With r²SCAN, we obtain for CaScSe2 (P4/nmm) an absorption cross section per unit volume of a small sphere in water from 400 to 700 nm of 7.0 μm²/μm³ and an absorption cross section per unit volume of a small sphere in water from 700 to 1350 nm of 27 μm²/μm³.
Calculations on Ni₂Te₃ (R3̄m, #166) with r2SCAN+rVV10 yield a plasma frequency ωp of 4.00 eV, a root-mean-square Fermi velocity of 5.17 ×10⁵ m/s, a ρ0 × λ of 17.0 ×10⁻¹⁶ Ω m², a min. plasma freq. of 2.87 eV, a largest principal value of ωp of 4.46 eV and a product of resistivity and electron mean free path along the most favourable axis of 14.0 ×10⁻¹⁶ Ω m².
Calculations on AuCuSc₂ (Fm3̄m, #225) with r²SCAN yield a spectral position of the reflectivity minimum of 520 nm and a reflectivity at the bottom of the spectral dip of 25 %.
With r²SCAN, we obtain for AuNiCa₄ (C2/c, #15) a Ca 3d contribution to N(EF) in states per eV per Ca atom of 0.42, a Ni 3d contribution to N(EF) in states per eV per Ni atom of 0.28 and an Au 5d contribution to N(EF) in states per eV per Au atom of 0.031.